Compound  Symmetry  Case  Functional  Work function [eV]
LaRhNiAl₂(100)  P4/nmm, No. 129  8.5 Å thick film  r2SCAN+rVV10  3.85
ZrAg₄  -  thin film exposing the (110) face, thickness ≈ 14 Å, indexed as {210} in the underlying cubic cell, Au substituted for the outermost Ag  vdW-DF-cx  4.74